{"compound": "Mg4NiCu", "space_group": "P4/mcc", "system": "(101) surface, 6.0 Å film", "method": "TM", "density of states within about 0.2 eV of the Fermi energy [states/eV per atom]": 0.565}
{"compound": "Nb2RhS6", "space_group": "C2/m", "method": "r²SCAN+D3(BJ)", "density of states within about 0.2 eV of the Fermi energy [states/eV per atom]": 0.240}
{"compound": "Co2PtNi2", "system": "(10-11) film, about 9 Å thick (on the ordered crystal's own axes), with Pd for the outermost Co", "method": "r2SCAN", "density of states within about 0.2 eV of the Fermi energy [states/eV per atom]": 0.999, "degree of spin polarisation around EF [%]": -62.36, "largest local magnetic moment (spin contribution) [Bohr magnetons]": 2.073}
{"compound": "BaPd2Sb2", "system": "(100) film, about 7 Å thick, with Ni for the outermost Pd", "method": "HSE06", "density of states within about 0.2 eV of the Fermi energy [states/eV per atom]": 0.466}
{"compound": "monoclinic CoPtSe4", "space_group": "C2/m, no. 12", "system": "ultrathin sheet, 2 monolayers", "method": "LDA", "density of states within about 0.2 eV of the Fermi energy [states/eV per atom]": 0.720}
{"compound": "trigonal PtRh2 (0001) surface", "space_group": "P-3m1, no. 164", "system": "13.2 Å slab", "method": "PBEsol", "density of states within about 0.2 eV of the Fermi energy [states/eV per atom]": 1.719}
{"compound": "Heusler MgNi2In", "space_group": "Fm-3m", "system": "(110) surface, 4.3 Å film", "method": "PBEsol", "density of states within about 0.2 eV of the Fermi energy [states/eV per atom]": 0.610}
{"compound": "MnP-type IrSi", "space_group": "Pnma", "system": "(010) surface, 6.5 Å film", "method": "HSE06", "density of states within about 0.2 eV of the Fermi energy [states/eV per atom]": 0.314}
{"compound": "rhombohedral AlPtSr2 (11-20) surface", "space_group": "R3m, no. 160", "system": "8.7 Å slab", "method": "MS-B86bl", "remark": "doubtful", "density of states within about 0.2 eV of the Fermi energy [states/eV per atom]": 0.769}
{"compound": "MoReSe4", "space_group": "Pmmn", "system": "sheet, 2 layers", "method": "r²SCAN+SOC", "density of states within about 0.2 eV of the Fermi energy [states/eV per atom]": 0.470}
{"compound": "tetragonal AuIn3Ti4 (1 1 0) surface", "space_group": "P4/mmm, no. 123", "system": "4.2 Å slab", "method": "PBEsol", "density of states within about 0.2 eV of the Fermi energy [states/eV per atom]": 1.939}
{"compound": "rhombohedral Ag4Cu (10-11) surface", "space_group": "R-3m, no. 166", "system": "9.8 Å slab", "method": "HSE12s", "density of states within about 0.2 eV of the Fermi energy [states/eV per atom]": 0.264}
{"compound": "tetragonal CoNi2Pt", "space_group": "I4/mmm, no. 139", "method": "PBEsol", "density of states within about 0.2 eV of the Fermi energy [states/eV per atom]": 1.304, "average Fermi velocity [10⁵ m/s]": 2.693, "degree of spin polarisation around EF [%]": -67.90, "VRH shear modulus G [GPa]": 106.7, "Young's modulus E in the Hill approximation [GPa]": 278.8, "elastic stiffness c11 [GPa]": 329.1}
{"compound": "rhombohedral Mo5Ta2 (0001) surface", "space_group": "R-3m, no. 166", "system": "12.8 Å slab", "method": "PBEsol", "density of states within about 0.2 eV of the Fermi energy [states/eV per atom]": 0.625}
{"compound": "Ti3MoAl2", "space_group": "P-3m1", "method": "v2-sregTM", "density of states within about 0.2 eV of the Fermi energy [states/eV per atom]": 0.430}
{"compound": "orthorhombic Ge3Y", "space_group": "Cmcm, no. 63", "method": "LDA", "density of states within about 0.2 eV of the Fermi energy [states/eV per atom]": 0.316}